{"formula": "LiSrSCl", "sg": "No. 123", "xc": "r2SCAN", "magnetic moment [μB per atom]": 0.00}
{"formula": "MgPt5As", "sg": "No. 123", "xc": "r2SCAN", "magnetic moment [μB per atom]": 0.00}
{"formula": "LiH2AsO4", "sg": "No. 40", "xc": "r2SCAN+rVV10", "magnetic moment [μB per atom]": 0.00}
{"formula": "Cs2MgGeSe4", "sg": "I-42m", "xc": "r2SCAN+rVV10", "magnetic moment [μB per atom]": 0.00}
{"formula": "YScSCl2", "sg": "No. 156", "xc": "r2SCAN+rVV10", "magnetic moment [μB per atom]": 0.00}
{"formula": "Ag2InTaTe4", "sg": "No. 121", "xc": "r2SCAN+rVV10", "magnetic moment [μB per atom]": 0.00}
{"formula": "BiPaO4", "sg": "P4/mmm", "xc": "r2SCAN", "magnetic moment [μB per atom]": 0.00}
{"formula": "ZnWO4", "sg": "No. 13", "xc": "r2SCAN+D4", "magnetic moment [μB per atom]": 0.00}
{"formula": "cubic perovskite BaZrO3", "xc": "PBEsol", "magnetic moment [μB per atom]": 0.00}
{"formula": "K2PtBr4", "sg": "No. 123", "xc": "r2SCAN+rVV10", "magnetic moment [μB per atom]": 0.00}
{"formula": "ZnSn4O2(BO3)2", "sg": "No. 81", "xc": "r2SCAN", "magnetic moment [μB per atom]": 0.00}
{"formula": "Ca3InS4", "sg": "I4/mmm", "xc": "r2SCAN+rVV10", "magnetic moment [μB per atom]": 0.00}
{"formula": "LiSrBrCl2", "sg": "No. 194", "xc": "r2SCAN", "magnetic moment [μB per atom]": 0.00}
{"formula": "MgIrGa2", "sg": "No. 136", "xc": "PBE", "magnetic moment [μB per atom]": 0.00}
{"formula": "KSnF3", "sg": "Pnma", "xc": "r2SCAN", "magnetic moment [μB per atom]": 0.00}
{"formula": "Nb3HTe2", "sg": "Imm2", "xc": "r2SCAN+rVV10", "magnetic moment [μB per atom]": 0.00}
{"formula": "Li2ZnSi", "sg": "No. 194", "xc": "r2SCAN+rVV10", "magnetic moment [μB per atom]": 0.00}
{"formula": "rock-salt ThN", "xc": "r2SCAN+rVV10", "magnetic moment [μB per atom]": 0.00}
{"formula": "perovskite CaTiO3", "sg": "No. 62", "xc": "HSE06", "magnetic moment [μB per atom]": 0.00}
{"formula": "Cs3NaHBr5", "sg": "No. 176", "xc": "r2SCAN+rVV10", "magnetic moment [μB per atom]": 0.00}
{"formula": "NbPt", "sg": "No. 123", "xc": "r2SCAN", "magnetic moment [μB per atom]": 0.00}
{"formula": "Sc2TcAl", "sg": "No. 225", "xc": "r2SCAN+rVV10", "magnetic moment [μB per atom]": 0.00}
{"formula": "BaHgO2", "sg": "No. 166", "xc": "r2SCANh", "magnetic moment [μB per atom]": 0.00}
{"formula": "rhombohedral As2Te3", "xc": "r2SCAN", "magnetic moment [μB per atom]": 0.00}